First-principles data

atomic H adsorbed on bare Pd(111), coverage 0.95 per nm² | vdW-DF2 (remark: the same calculation in r2SCAN+rVV10 missed its lab check) | ΔE<sub>ads</sub> (negative means binding) -2.72 eV | binding energy relative to ½ H<sub>2</sub> (negative = more stable than ½ H<sub>2</sub>) -0.28 eV
Pca2₁ Hf<sub>0.5</sub>Zr<sub>0.5</sub>O<sub>2</sub> with 3.12% Cd on cation sites, compensated by vacancies on 1.56% of O sites, zero external stress, single Zr<sub>16</sub>Hf<sub>15</sub>CdO<sub>63</sub> SQS cell, concerted ferroelectric switching via tetragonal geometry | HSE06 on r²SCAN+rVV10 geometries | calculated band gap (at the transition state) 5.12 eV
an isolated pair of neutral Al and In atoms, lowest electronic state found, classical scattering by the repulsive part of the potential, by centre-of-mass energy | scalar-relativistic r²SCAN (remark: not checked against measurements) | cross section for momentum transfer at an energy of 100 eV 3.78 Å² | cross section for momentum transfer at an energy of 300 eV 2.31 Å² | cross section for momentum transfer at an energy of 1000 eV 1.15 Å² | cross section for momentum transfer at an energy of 3000 eV 0.550 Å²
zincblende Si<sub>0.5</sub>Ge<sub>0.5</sub>, Tc incorporated on the Si sublattice (TcSi), ordered alloy, total magnetic moment 2 μB for q = +1 and 1 μB for q = 0 | HISS | generalized coordinate change ΔQ, charge states +1/0 1.05 amu^½ Å | maximum atomic displacement between charge states +1 and 0 0.05 Å
Pbcn-phase HfO<sub>2</sub>:Ta (Ta on 12.5% of cation sites) with compensating cation vacancies on 3.12% of cation sites, zero stress, one Hf<sub>27</sub>Ta<sub>4</sub>O<sub>64</sub> special quasirandom structure (SQS) | r²SCAN+rVV10 | average volume per cation 36.17 Å3
ZnInGaO4 (R3m), Ge on Ga's site, ordered model, charge +1, no free-carrier scattering, 1e20 defects/cm³ | PBEsol (partly with r²SCAN force constants) + T-matrix and Boltzmann transport (remark: the same calculation in r2SCAN missed its lab check on dopants that give free carriers; the defect's scattering is probably a little low; the real, disordered material conducts heat much less well) | average phonon-defect scattering rate at 0.5 THz due to force-constant changes only 0.0025 ns⁻¹ | average phonon-defect scattering rate at 1 THz due to force-constant changes only 0.034 ns⁻¹ | average phonon-defect scattering rate at 1.5 THz due to force-constant changes only 0.15 ns⁻¹ | average phonon-defect scattering rate at 2 THz due to force-constant changes only 0.56 ns⁻¹ | average phonon-defect scattering rate at 3 THz due to force-constant changes only 8.0 ns⁻¹ | average phonon-defect scattering rate at 4 THz due to force-constant changes only 8.8 ns⁻¹
Si(100) 2×1 with both atoms of every dimer bearing one F, etch step F(g) → F (on the site's own Ge), with the surface's Si-Si and Ge-F parted (the first reaction of F• near the Ge-Si back bond of (*Si)GeF3; once the site has reacted with 2 F2; Ge in place of the reacting Si atom), 1.18 nm^2 surface supercell | r²SCAN+rVV10 (remark: this method missed its lab check on barriers; another bond may react more easily; no saddle was found; semilocal DFT tends to lower or remove radicals' barriers) | ΔE‡ relative to the initial state 0.00 eV
the second transition state in the aqueous cleavage of the Si-N bond of SiF3-NHSiH3 (a cluster model of silicon nitride) by water (helped by ethylenediamine), 3 further explicit waters, etchant at 1 mol/L, associative path; at this point: 2 H transfers | B3LYP-D4/C-PCM | distance between the central Si and the leaving N 1.717 Å | unsigned wavenumber of the imaginary mode 999 cm⁻¹